First-principles data

compound, symmetry, functional, result
monoclinic Na₃Ni(AsO₄)(CO₃), P2₁/m, HSE06 hybrid DFT, V/N 12.1 Å³/atom
tetragonal AlGe, P4/mmm, r2SCAN meta-GGA, net magnetization 0.00 μB per atom
tetragonal CoNi₂P, I4̄, DFT (PBEsol), net magnetization 0.00 μB per atom
Ca3ScAlSb4, Pnma, r2SCAN meta-GGA, net magnetization 0.00 μB per atom